DFT results

compound	functional	total-energy difference E − E_C2/c [meV atom⁻¹]
low quartz (silicon(IV) oxide)	MACE-MPA-0 (machine-learned potential)	6.62